Relaxed structures from a DFT study of C at the coincidence interface of Ir(111) with β-Si3N4(0001)

They can include metastable forms and reference structures, such as a clean host or a free molecule. Learned potentials proposed many of the starting structures, and made any amorphous part.

A slab (CIr125N96Si72), relaxed in r2SCAN with the first 67 atoms held:
294
Lattice="13.5935 0 0 -6.7967 11.7723 0 0 0 34.08" pbc="T T F"
N 4.512 0.007 15.265
N 11.263 1.143 15.309
N 2.021 1.412 15.267
N 6.974 1.462 15.267
Si 5.238 1.579 15.294
N 4.63 4.959 15.343
N 0.153 5.286 15.309
N 8.916 5.365 15.309
N -2.256 8.92 15.267
N 1.944 9.202 15.343
N 6.962 9.406 15.343
Si -1.286 10.365 15.294
Si -4.009 11.622 15.294
Si -1.24 2.526 15.41
Si 9.57 3.73 15.41
Si -1.59 5.539 15.41
Si 5.612 6.444 15.424
Si 2.74 7.608 15.424
Si 5.184 9.514 15.424
N 11.308 3.931 15.517
N 4.512 7.856 15.495
Si 10.638 0.276 16.682
Si 7.883 1.437 16.733
Si 1.588 2.211 16.733
N 4.718 2.366 16.71
N 2.419 3.825 16.675
Si 4.221 4.007 16.731
Si 1.216 5.178 16.682
Si 8.479 6.34 16.682
N 6.784 6.451 16.665
N 2.16 6.59 16.665
N -4.545 8.058 16.675
Si -2.731 8.146 16.733
Si 7.99 9.528 16.731
Si 1.325 10.032 16.731
N -0.345 10.422 16.71
N 4.593 10.525 16.665
N -4.431 10.778 16.71
N 2.068 11.683 16.675
N -0.155 2.509 16.801
N 9.012 2.798 16.801
N -2.118 6.487 16.801
Ir 4.514 1.592 18.641
Ir 10.074 1.666 18.585
Ir 0.295 3.995 18.585
Ir 9.963 6.134 18.585
Ir -3.658 10.989 18.641
Ir -0.913 10.986 18.641
Ir -0.835 1.588 18.661
Ir 8.554 3.848 18.661
Ir 7.115 6.255 18.73
Ir -0.98 6.359 18.661
Ir 1.825 6.401 18.73
Ir 4.596 10.91 18.73
Ir 11.308 3.931 18.84
Ir 3.032 3.961 18.783
Ir 5.827 3.951 18.783
Ir 8.624 8.521 18.783
Ir 0.473 8.669 18.783
Ir 7.236 10.947 18.783
Ir 1.879 11.084 18.783
Ir 1.815 1.53 18.889
Ir 7.179 1.582 18.889
Ir 4.49 6.31 18.857
Ir 3.184 8.647 18.857
Ir 5.862 8.61 18.857
Ir -2.255 8.682 18.889
C -1.396 9.52 6.274
N 4.441 0.222 6.476
Si 5.21 2.007 6.477
N 11.3 3.907 6.516
N 4.52 7.9 6.512
N 11.302 1.072 6.711
N 1.913 1.445 6.711
N 0.174 5.369 6.731
N 8.868 5.365 6.712
N -2.102 8.685 6.699
N 2.056 9.289 6.743
N 7.002 9.28 6.702
N 6.792 1.054 6.844
N 4.399 5.116 6.755
Si 2.822 0.139 6.932
Si 9.598 3.955 6.94
Si 5.418 9.334 6.945
Si -0.855 11.348 6.941
Si 12.132 2.419 6.959
Si -1.405 5.34 6.972
Si 5.317 6.405 6.955
Si 2.825 7.899 6.972
Si 8.304 6.228 8.046
N 9.047 7.859 8.033
Si 8.014 9.327 8.043
Si 10.83 0.194 8.067
Si 7.989 1.344 8.096
Si 1.51 2.335 8.059
N 4.775 2.597 8.131
N 9.009 2.846 8.107
N 2.222 3.951 8.101
Si 3.981 4.165 8.091
Si 1.199 5.372 8.075
Si 1.598 10.137 8.12
N -4.452 10.72 8.103
N 2.288 11.76 8.088
N -0.278 2.564 8.175
N -2.108 6.347 8.177
N 6.544 6.467 8.151
N 2.277 6.81 8.174
Si -2.836 7.933 8.168
N 4.731 10.321 8.156
N -0.162 10.451 8.236
N 4.529 0.031 9.494
Si 5.263 1.689 9.527
N 11.273 3.919 9.548
N -2.248 8.858 9.533
N 11.332 1.016 9.583
N 1.975 1.448 9.565
N 7.033 1.484 9.572
Si -1.26 2.469 9.635
Si 9.484 3.752 9.606
N 4.508 4.993 9.605
N 0.215 5.413 9.593
N 8.755 5.368 9.562
Si 5.548 6.404 9.629
Si 2.747 7.675 9.644
N 4.526 7.866 9.551
N 2.013 9.281 9.615
N 7.042 9.346 9.562
Si 5.274 9.491 9.623
Si -1.237 10.347 9.59
Si -4.047 11.621 9.583
Si -1.542 5.529 9.653
N 9.041 0.002 11.022
Si 10.805 0.185 11.02
Si 8 1.438 11.013
Si 1.526 2.318 11.004
N -0.254 2.496 11.046
N 4.761 2.509 10.998
N 9.03 2.892 11.037
N 2.247 3.934 11.027
Si 4.015 4.123 11.022
Si 1.209 5.366 11.026
Si 8.313 6.238 11.012
N 6.552 6.42 11.045
N 9.05 7.856 10.994
Si -2.785 8.036 11.013
Si 8.01 9.3 11.008
Si 1.523 10.154 11.037
N -0.253 10.31 11.025
N 4.756 10.344 11.041
N -4.54 10.738 11.002
N -2.057 6.413 11.051
N 2.245 6.811 11.056
N 4.513 0.01 12.415
N 1.997 1.441 12.44
N 7.01 1.462 12.444
Si 5.236 1.636 12.433
N 8.801 5.364 12.449
N -2.274 8.888 12.439
Si -4.048 11.6 12.446
N 11.321 1.046 12.456
Si -1.245 2.492 12.497
Si 9.542 3.752 12.489
N 11.308 3.932 12.496
N 4.532 4.975 12.47
N 0.206 5.39 12.462
Si -1.557 5.55 12.505
Si 5.557 6.423 12.498
Si 2.751 7.666 12.504
N 4.514 7.858 12.493
N 2.008 9.28 12.475
N 7.007 9.315 12.453
Si 5.235 9.478 12.494
Si -1.244 10.346 12.455
N 9.048 -0.001 13.931
Si 10.814 0.195 13.899
Si 8.009 1.446 13.882
Si 1.519 2.317 13.881
N -0.255 2.485 13.932
N 4.744 2.497 13.87
N 9.04 2.899 13.927
N 2.252 3.939 13.931
Si 4.034 4.119 13.91
Si 1.201 5.37 13.902
Si 8.319 6.227 13.897
N -2.049 6.415 13.933
N 6.561 6.427 13.918
N 2.251 6.795 13.922
N 9.032 7.855 13.922
Si -2.792 8.032 13.883
Si 7.987 9.309 13.906
Si 1.517 10.14 13.915
N -0.244 10.334 13.877
N 4.731 10.345 13.916
N -4.556 10.735 13.87
Ir 11.317 0.819 20.842
Ir 0.402 5.487 20.844
Ir 8.613 5.475 20.843
Ir 0.422 0.786 20.996
Ir 3.198 0.764 20.951
Ir 5.829 0.762 20.952
Ir 8.602 0.817 21.022
Ir -0.931 3.138 21.004
Ir 1.762 3.138 21.02
Ir 4.485 3.136 20.956
Ir 9.948 3.147 21.005
Ir 7.237 3.155 20.995
Ir -2.279 5.496 21.004
Ir 3.113 5.493 20.972
Ir 5.866 5.467 20.985
Ir -3.624 7.824 21.02
Ir -0.919 7.839 20.997
Ir 7.251 7.818 20.971
Ir 1.772 7.87 20.983
Ir 4.512 7.851 21.019
Ir -4.985 10.185 20.954
Ir 0.444 10.232 20.955
Ir 3.17 10.242 20.973
Ir 5.899 10.217 20.986
Ir -2.286 10.257 20.953
Ir 1.79 -0.001 23.196
Ir 4.512 0.003 23.217
Ir 7.23 0.009 23.179
Ir 9.955 -0.001 23.189
Ir 0.422 2.351 23.203
Ir 3.149 2.354 23.18
Ir 5.869 2.363 23.196
Ir 8.591 2.371 23.204
Ir 11.303 2.352 23.188
Ir -0.918 4.71 23.185
Ir 1.793 4.722 23.189
Ir 4.499 4.707 23.186
Ir 7.221 4.724 23.196
Ir 9.948 4.72 23.185
Ir -2.273 7.059 23.204
Ir 0.449 7.069 23.196
Ir 3.142 7.075 23.193
Ir 5.87 7.054 23.193
Ir 8.582 7.062 23.19
Ir -3.638 9.418 23.178
Ir -0.92 9.421 23.196
Ir 1.795 9.436 23.186
Ir 4.526 9.426 23.194
Ir 7.243 9.414 23.186
Ir 5.867 11.762 23.195
Ir 1.791 1.57 25.412
Ir 4.506 1.572 25.39
Ir 7.227 1.578 25.413
Ir 9.952 1.58 25.393
Ir 12.665 1.572 25.403
Ir 0.427 3.929 25.391
Ir 3.143 3.927 25.394
Ir 5.871 3.93 25.4
Ir 8.589 3.933 25.403
Ir 11.309 3.928 25.404
Ir -0.921 6.281 25.403
Ir 1.788 6.282 25.404
Ir 4.51 6.282 25.403
Ir 7.235 6.279 25.404
Ir 9.953 6.277 25.393
Ir -2.279 8.638 25.413
Ir 0.435 8.637 25.401
Ir 3.154 8.639 25.401
Ir 5.874 8.636 25.402
Ir 8.597 8.629 25.395
Ir -3.639 10.988 25.391
Ir -0.924 10.999 25.39
Ir 1.797 11.002 25.396
Ir 4.514 10.998 25.404
Ir 7.23 10.991 25.4
Ir 0.436 0.785 27.582
Ir 3.156 0.786 27.575
Ir 5.869 0.786 27.576
Ir 8.59 0.795 27.575
Ir 11.304 0.787 27.575
Ir -0.929 3.146 27.576
Ir 1.787 3.139 27.573
Ir 4.513 3.146 27.56
Ir 7.228 3.143 27.579
Ir 9.953 3.146 27.577
Ir -2.284 5.491 27.577
Ir 0.438 5.495 27.576
Ir 3.149 5.498 27.569
Ir 5.871 5.494 27.576
Ir 8.591 5.502 27.576
Ir -3.638 7.85 27.573
Ir 7.231 7.848 27.569
Ir -0.926 7.855 27.579
Ir 1.79 7.852 27.575
Ir 4.512 7.852 27.576
Ir -5.006 10.206 27.56
Ir -2.284 10.209 27.578
Ir 0.437 10.205 27.56
Ir 3.155 10.209 27.569
Ir 5.876 10.21 27.575
